Simulation summary

wurtzite BeTe
functional: r2SCAN+rVV10
density: 5.06 g/cm³
energy above competing phases: 7 meV/atom
cohesive energy: 3.65 eV/atom
measured: BeTe (F-43m): cohesive energy 661 kJ/mol, or 3.43 eV per atom (heats of formation); BeTe (zincblende, F-43m): density 5.09 g/cm³ (calculated (X-ray) density)

ZnBeSe2 [Pca21]
functional: r2SCAN meta-GGA
density: 4.87 g/cm³
energy above competing phases: 19 meV/atom
cohesive energy: 3.46 eV/atom

monoclinic Ag2TeO3 [P21/c, #14]
functional: r2SCAN meta-GGA
density: 7.09 g/cm³
energy above competing phases: 32 meV/atom
cohesive energy: 3.39 eV/atom

Nb3Se7 [P63/m]
functional: vdW-DF-cx
density: 6.46 g/cm³
energy above competing phases: 110 meV/atom
states at Fermi level: 0.58 per eV per atom

orthorhombic SnAs2O7 [P212121, #19]
functional: r2SCAN meta-GGA
density: 4.17 g/cm³
energy above competing phases: 80 meV/atom
cohesive energy: 4.27 eV/atom

rhombohedral Na2Sr4Zn5Si5 [R3m, #160]
functional: r2SCAN+rVV10
density: 3.92 g/cm³
energy above competing phases: 7 meV/atom
cohesive energy: 3.07 eV/atom
states at Fermi level: 0.16 per eV per atom

NbMnSi [P-62m]
functional: SCAN
density: 6.85 g/cm³
states at Fermi level: 0.54 per eV per atom

hexagonal Nb14CrB30 [P6/mmm, #191]
functional: r2SCAN meta-GGA
density: 6.74 g/cm³
energy above competing phases: 6 meV/atom
cohesive energy: 6.93 eV/atom
states at Fermi level: 0.27 per eV per atom

trigonal Ni2Ga2Ge [P-3m1, #164]
functional: r2SCAN meta-GGA
density: 8.00 g/cm³
energy above competing phases: 52 meV/atom
cohesive energy: 4.06 eV/atom
states at Fermi level: 0.28 per eV per atom

hexagonal Pt3B [P6322, #182]
functional: r2SCAN meta-GGA
density: 18.12 g/cm³
energy above competing phases: 51 meV/atom
cohesive energy: 5.97 eV/atom
states at Fermi level: 0.32 per eV per atom

LaSiTe3 [R-3]
functional: r2SCAN+rVV10
density: 5.08 g/cm³
energy above competing phases: 100 meV/atom
cohesive energy: 4.23 eV/atom

hexagonal K2Zr3Pd9P7 [P-6, #174]
functional: r2SCAN meta-GGA
density: 7.26 g/cm³
energy above competing phases: 12 meV/atom
cohesive energy: 4.61 eV/atom
states at Fermi level: 0.43 per eV per atom

Ti2Co2Au2Al [I4/mmm]
functional: r2SCAN meta-GGA
density: 10.38 g/cm³
energy above competing phases: 141 meV/atom
cohesive energy: 4.59 eV/atom
states at Fermi level: 0.51 per eV per atom

monoclinic LaTaO4 [P21/c]
functional: r2SCAN meta-GGA
density: 7.78 g/cm³
energy above competing phases: -54 meV/atom
cohesive energy: 7.40 eV/atom

Cs2LaSb4O12F [R-3]
functional: r2SCAN+rVV10
density: 5.31 g/cm³
energy above competing phases: 44 meV/atom
cohesive energy: 4.69 eV/atom

monoclinic ZnP2 [P21/c, #14]
functional: r2SCAN meta-GGA
density: 3.61 g/cm³
energy above competing phases: 25 meV/atom
cohesive energy: 3.05 eV/atom
measured: ZnP2 (phase not stated): density 3.51 g/cm³

monoclinic Gd7Cu16ZnO32 [P2, #3]
functional: r2SCAN meta-GGA
density: 7.30 g/cm³
energy above competing phases: 17 meV/atom
cohesive energy: 5.00 eV/atom
states at Fermi level: 0.16 per eV per atom

orthorhombic MgAl2Si2O8 [Cmce, #64]
functional: r2SCAN meta-GGA
density: 3.63 g/cm³
energy above competing phases: 69 meV/atom
cohesive energy: 6.24 eV/atom

monoclinic BaCuGa [C2/m, #12]
functional: r2SCAN meta-GGA
density: 5.58 g/cm³
energy above competing phases: 19 meV/atom
cohesive energy: 3.25 eV/atom
states at Fermi level: 0.72 per eV per atom

orthorhombic K6Na3Al3H4F14 [Immm, #71]
functional: r2SCAN meta-GGA
density: 2.75 g/cm³
cohesive energy: 4.13 eV/atom

(NH4)3CsSn4Cl12 [P1]
functional: r2SCAN+rVV10
density: 2.77 g/cm³
energy above competing phases: 14 meV/atom
cohesive energy: 3.27 eV/atom

LiLa2BiO6 [P21/c]
functional: r2SCAN meta-GGA
density: 7.14 g/cm³
cohesive energy: 5.45 eV/atom

cubic W6Fe6C [Fd-3m, #227]
functional: r2SCAN meta-GGA
density: 14.40 g/cm³
energy above competing phases: 76 meV/atom
cohesive energy: 6.37 eV/atom
states at Fermi level: 0.59 per eV per atom

tetragonal NiPt3Si2 [P-4m2, #115]
functional: r2SCAN meta-GGA
density: 14.05 g/cm³
cohesive energy: 5.80 eV/atom
states at Fermi level: 0.113 per eV per atom

monoclinic ZrTiMoO7 [P21/c, #14]
functional: r2SCAN+rVV10
density: 4.83 g/cm³
energy above competing phases: 61 meV/atom
cohesive energy: 6.62 eV/atom

AlGeTe [P3m1]
functional: r2SCAN+rVV10
density: 4.48 g/cm³
energy above competing phases: -37 meV/atom
cohesive energy: 3.77 eV/atom

orthorhombic CeNiCu [Pnma, #62]
functional: DFT (PBEsol)
density: 8.82 g/cm³
states at Fermi level: 1.52 per eV per atom

orthorhombic K2ZnO2 [Ibam, #72]
functional: r2SCAN+rVV10
density: 3.56 g/cm³
energy above competing phases: -19 meV/atom
cohesive energy: 3.37 eV/atom
measured: density 3.45 g/cm³ (single crystal, X-ray density)

tetragonal Ca12Si3O16(OH)4 [P-4, #81]
functional: r2SCAN meta-GGA
density: 3.12 g/cm³
energy above competing phases: 41 meV/atom
cohesive energy: 5.62 eV/atom

tetragonal CaCuSb [P4/nmm, #129]
functional: r2SCAN+rVV10
density: 5.53 g/cm³
energy above competing phases: 51 meV/atom
cohesive energy: 3.78 eV/atom
states at Fermi level: 0.10 per eV per atom

monoclinic La2MnHfO6 [P21/c, #14]
functional: r2SCAN+U
density: 7.37 g/cm³
energy above competing phases: -2 meV/atom

orthorhombic K2TiO3 [Cmcm, #63]
functional: r2SCAN meta-GGA
density: 3.04 g/cm³
energy above competing phases: -49 meV/atom
cohesive energy: 5.14 eV/atom
measured: density 3.1 g/cm³